Task: estimate the DFT-PBEsol result for tetragonal La3In4Ge (space group I4/mcm, no. 140).
Answer: density of states within about 0.4 eV of the Fermi level 0.625 states/eV per atom

Task: estimate the PW91 result for TaSiC2 (space group P3m1).
Answer: density of states within about 0.4 eV of the Fermi level 0.292 states/eV per atom